{"formula": "Mo thermal ALD on Mo(110) with MoO2Cl2 as the precursor and HCOOH as the co-reactant", "case": "doses: 10 Pa for 2 s then 100 Pa for 10 s, with 5 s purges", "xc": "a mean-field microkinetic model on rev-vdW-DF2 (worse than guessing on published processes)", "remark": "this model missed its lab check; saturation is unsure, as dense layers rebuild the surface; no growth of Mo, with solid C favoured; that may be false, as this functional puts deposition too far uphill; not yet steady", "net Mo growth per cycle (100 °C) [atoms/nm²]": 0.024}